Calculated properties

## Cu2TeBr6 in No. 148
TM results
remark: doubtful: it includes the strain energy of another functional's geometry
ΔEf: -0.4 eV atom⁻¹

## FeMoS4Cl in P4/nmm
vdW-DF2 results
ΔEf: -0.6 eV atom⁻¹

## Be3Zn3Se4Te2 in No. 156
SevenNet-0 (machine-learned potential) results
ΔEf: -0.6 eV atom⁻¹

## Ge6SSe3Te2 in No. 156
GGA-PBEsol results
ΔEf: -0.2 eV atom⁻¹

## CoAg2Cu in No. 123
HSE results
remark: doubtful: it includes the strain energy of another functional's geometry
ΔEf: 0.1 eV atom⁻¹

## FeNi2Ga in No. 123
MS-PBEl results
remark: doubtful: it includes the strain energy of another functional's geometry
ΔEf: -0.3 eV atom⁻¹

## PtCo2CuAl4 in No. 166
PET-OMat-S (machine-learned potential) results
ΔEf: -0.6 eV atom⁻¹

## strontium tungstate (SrWO4) in No. 141
HSE results
ΔEf: -2.7 eV atom⁻¹
measured: SrWO4 (tetragonal, I41/a): formation enthalpy = -1639.7 kJ/mol (298 K)

## ScMnFe2C in No. 123
LDA results
remark: doubtful
ΔEf: -0.3 eV atom⁻¹

## VRuCu2 in No. 123
GGA-PBEsol results
ΔEf: 0.0 eV atom⁻¹

## RbYIn2Cl6 in No. 146
r²SCAN results
remark: doubtful: it relaxed to a cell whose proportions differ from the given one's by over 8%
ΔEf: -1.9 eV atom⁻¹

## Zr2MnRh in No. 71
r2SCAN-L results
remark: doubtful: it includes the strain energy of another functional's geometry
ΔEf: -0.4 eV atom⁻¹

## CsHSe in No. 11
PBEsol+D4 results
ΔEf: -0.7 eV atom⁻¹
measured: CsHSe (Pm-3m): formation enthalpy = -36.7 kcal/mol (298 K)

## Ta4VTi5 in No. 123
r²SCAN results
ΔEf: 0.1 eV atom⁻¹

## RbYIn2I6 in No. 146
r²SCAN results
ΔEf: -1.3 eV atom⁻¹

## B2NP in No. 51
SCAN results
remark: doubtful: it includes the strain energy of another functional's geometry
ΔEf: -0.4 eV atom⁻¹